## ferroelectric o-phase (Pca21) HfO2 (001) layer between two grounded N-terminated TiN (111) contacts, 8 cation planes thick, rock-salt TiN strained to fit the film, abrupt single-domain model, polarization counted from cubic fluorite, at the interface that the polarization points toward
r2SCAN+rVV10 results
remark: not checked against measurements; an electrode reconstructed; the film reconstructed here
areal density of contacts from the film's O to the electrode's Ti: 1.3 per nm²
shortest length of contacts from the film's O to the electrode's Ti: 2.03 Å
mean length of contacts from the film's O to the electrode's Ti: 2.03 Å
areal density of contacts from the film's Hf to the electrode's N: 14.0 per nm²
shortest length of contacts from the film's Hf to the electrode's N: 2.25 Å
mean length of contacts from the film's Hf to the electrode's N: 2.57 Å